Compound	Case	Functional	Remark	¹⁷O quadrupole coupling constant (C_Q) [MHz]
non-crystalline InGaZnO4	O atom (bonded to 1 In, 1 Ga and 2 Zn at 1.84 to 2.30 Å), defect-free, quenched sample 1	HSE06 on r2SCAN geometries	such values missed their lab check; a learned potential made the glass	-3.65